We ran MS0 on As$_{3}$Ga$_{7}$NP$_{3}$ in R3m, #160 (remark: doubtful: it includes the strain energy of another functional's geometry) and found that its enthalpy of formation is -0.28 eV/atom.